Sc<sub>3</sub>Cu<sub>2</sub>Li (P4/mmm, tetragonal), at the lattice parameters of Sc<sub>3</sub>Cu<sub>2</sub>Zn / PBEsol / B<sub>0</sub>: 75 GPa
C<sub>2</sub>H<sub>3</sub>CuClN (P2<sub>1</sub>/m, monoclinic), at the lattice parameters of C<sub>2</sub>H<sub>3</sub>AuClN / rev-vdW-DF2 / median optical transition energy: 7.750 eV
Fe4CoGe2 (R-3m) / PBEsol / unit cell dimension a: 3.966 Å / lattice parameter c: 17.58 Å / density: 8.894 g cm⁻³ / avg. NN distance r<sub>NN</sub>: 2.419 Å
CoCd (P6/mmm, hexagonal), parallel spins / r2SCAN / cell volume per atom: 17 Å³/atom
Fe3Al2 (Fdd2) / OFR2 (remark: doubtful: the average over energy may be far from the value at the Fermi level itself, and can even change the other way) / DOS within ~0.2 eV of E<sub>F</sub>: 0.647 states/eV per atom
Li3SeH (Pm-3m) / PET-MAD-S 1.6 (machine-learned potential) / E<sub>f</sub>: -1.0 eV atom⁻¹
Cd<sub>4</sub>HgS<sub>3</sub>Te<sub>2</sub> (Cm, monoclinic) / MACE-MPA-0 (machine-learned potential) / frequency of the lowest Γ-point optical mode (negative values denote imaginary frequencies): 27.76 1/cm
C<sub>16</sub>H<sub>16</sub>N<sub>2</sub>S<sub>4</sub> (P-1, triclinic), at 4 GPa / HSE06+D3 (remark: doubtful) / directionally averaged hole effective mass (harmonic mean): 3.403 m_0
MnS6F2 (C2/m), spins alternating (010) planes / rev-vdW-DF2 / cell volume per atom: 19 Å³/atom
BaCo<sub>2</sub>Ge (P6<sub>3</sub>/mmc, hexagonal), at 1.5 GPa / PBEsol+SOC / DOS within ~0.2 eV of E<sub>F</sub>: 1.327 states/eV per atom / maximum local spin moment: 0.787 μ_B / largest single-atom μ<sub>orb</sub> (magnitude): 0.035 μ_B
RuCo<sub>3</sub>GeSi<sub>3</sub> (R3, rhombohedral) / PET-OMat-S (machine-learned potential) / elastic stiffness constant C<sub>44</sub>: 96.17 GPa / Poisson's ratio ν<sub>H</sub> in the Hill approximation: 0.293 / polycrystalline P-wave velocity: 6.515 km s⁻¹ / v<sub>t</sub> (polycrystal): 3.524 km s⁻¹ / elastic Debye temperature θ<sub>D</sub>: 513.1 K
Zr3PtPdNiAl3 (P-62c) / r2SCAN / DOS within ~0.4 eV of E<sub>F</sub>: 0.423 states/eV per atom / energy relative to the P-6 ordering: -1.704 meV/atom